{"formula": "Au₃MgZn₂", "sg": "P3̄m1, #164", "xc": "DFT-LDA", "remark": "doubtful: it includes the strain energy of another functional's geometry", "ΔH_mix relative to AuZn (Pm3̄m) and AuMg (Pm3̄m) [meV atom⁻¹]": -16.24}
{"formula": "Au₃Mg₂Zn", "sg": "P3̄m1, #164", "xc": "DFT (PBE)", "remark": "doubtful: it includes the strain energy of another functional's geometry", "ΔH_mix relative to AuZn (Pm3̄m) and AuMg (Pm3̄m) [meV atom⁻¹]": -5.157}